First-principles data

compound; symmetry; system; functional; remark; result
trigonal V2N; P-31m; Pd solute, rich limits from the elemental reference phases or the onset of spontaneous vacancy formation, neglecting secondary compound phases; PBEsol on r2SCAN geometries; not checked against measurements; "Q_int (equilibrium, V-rich, from the most stable site) 3.97 eV; Q_int (equilibrium, N-rich, from the most stable site) 5.66 eV"
HfB2; P6/mmm; dissolved Be, rich limits set by the pure elements or spontaneous vacancies, ignoring other compounds; optB86b-vdW on r2SCAN geometries; "not checked against measurements; may not be converged with the cell's size; this route is in doubt"; "Q_int (equilibrium, Hf-rich, from the most stable site) 8.47 eV; Q_int (equilibrium, B-rich, from the most stable site) 6.90 eV"